product complex for the gas-phase ligand-exchange reaction ZrF₄ + SiH₂Cl₂ → ZrClF₃ + SiH₂ClF, multiplicity: singlet | ωB97M-V//ωB97X-D3(BJ) (remark: not checked against measurements) | H − H(separated reactants) at 298 K -55.6 kJ/mol
intermediate of the gas-phase ligand exchange Nb((CH3)3CN)(N(CH3)2)3 + AlH3 → NbH((CH3)3CN)(N(CH3)2)2 + AlH2(N(CH3)2), S = 0, new bonds formed and old bonds not yet broken | r2SCAN-D4//ωB97X-D3(BJ) (remark: not checked against measurements) | H − H(separated reactants) at 298 K -166.3 kJ/mol
product complex of the gas-phase ligand exchange Ru(C2H5)Cp(CO)2 + BH3 → RuHCp(CO)2 + BH2CH2CH3, multiplicity: singlet | ωB97M-V//ωB97X-D3(BJ) (remark: not checked against measurements) | H − H(separated reactants) at 298 K -112.1 kJ/mol
product complex for the gas-phase abstraction reaction MoOCl₃ + H → MoOCl₂ + HCl, spin triplet | ωB97M-V//ωB97X-D3(BJ) (remark: not checked against measurements) | H − H(separated reactants) at 298 K -142.1 kJ/mol
product complex for the gas-phase ligand-exchange reaction MoOCl₄ + Al(C₂H₅)₃ → MoO(C₂H₅)Cl₃ + Al(C₂H₅)₂Cl, multiplicity: singlet | ωB97M-V//ωB97X-D3(BJ) (remark: not checked against measurements) | H − H(separated reactants) at 298 K -197.7 kJ/mol
product complex of the gas-phase protolysis CoCp2 + CH3OH → Co(CH3O)Cp + CpH, 2S+1 = 2 | PBE0-D3(BJ)//ωB97X-D3(BJ) (remark: not checked against measurements) | H − H(separated reactants) at 298 K 51.3 kJ/mol
reactant complex of the gas-phase oxygen transfer Ir(MeCp) + N2O → IrO(MeCp) + N2, spin triplet | ωB97M-V//ωB97X-D3(BJ) (remark: not checked against measurements; strong spin-orbit coupling is left out) | H − H(separated reactants) at 298 K -108.4 kJ/mol
pre-reaction complex of the gas-phase reaction WCl₅ + SiH(NH₂)₃ → WHCl₄ + SiCl(NH₂)₃, doublet; second reactant: a molecular model of a hydride on nitride; surface modeled: silicon nitride | ωB97M-V//ωB97X-D3(BJ) (remark: not checked against measurements; strong spin-orbit coupling is left out) | H − H(separated reactants) at 298 K -119.0 kJ/mol